Formula  Space group  Functional  Remark  Hole mass (harmonic mean over directions) [m_e]
K2SBr5Cl  I4mm  GGA-PBEsol  doubtful  0.916